First-principles data

r2SCAN meta-GGA run on CaY2O4 in Pnma finished: theoretical density = 4.85 g/cm³, formation energy ΔE_cp relative to the most competing phases = 60 meV per atom, cohesive energy = 6.72 eV atom⁻¹
the study of adsorption in HSE06+D4 (starting from r2SCAN's structures) run on AgZn2InS4 in I-42m, (101) surface finished: E_ads of CO (HSE06+D4) = -0.51 eV
r2SCAN meta-GGA run on Ti4SnN3 (titanium tin nitride) in P63/mmc finished: elastic shear modulus = 125 GPa, Young's modulus = 313 GPa
r2SCAN meta-GGA run on Li2GeTeO6 in R3 finished: magnetic moment = 0.00 μ_B/atom
r2SCAN meta-GGA run on Ni-Al compound NiAl2 in I4/mmm finished: theoretical density = 4.19 g/cm³, formation energy ΔE_cp relative to the most competing phases = 59 meV per atom, cohesive energy = 4.42 eV atom⁻¹, DOS(E_F) = 0.37 per eV per atom
HSE06 hybrid DFT run on HfCd7In16Ge8As32 in I-42m finished: calculated E_g = 0.00 eV
DFT (PBEsol) run on HfTa2N (hafnium tantalum nitride) in P4/nmm, (210)-oriented surface finished: WF = 3.70 eV
r2SCAN meta-GGA run on KV3O7 (potassium vanadium oxide) in Pmmn finished: theoretical density = 3.16 g/cm³, formation energy ΔE_cp relative to the most competing phases = 33 meV per atom, cohesive energy = 5.73 eV atom⁻¹
r2SCAN+rVV10 run on NaPaO3 in Pnma, (100) surface finished: surface formation energy = 1.28 J m⁻²
r2SCAN+U run on Ba2NiWO6 in Fm-3m, (110) surface, on: anion finished: anion-site hydrogen adsorption energy ΔE_ads = -0.43 eV
r2SCAN meta-GGA run on Y3ReC3 in Cmcm, (111) surface finished: surface formation energy = 1.72 J m⁻²
r2SCAN+rVV10 run on Cs2GeTe3 in C2/m finished: average volume per atom = 44.0 Å³ per atom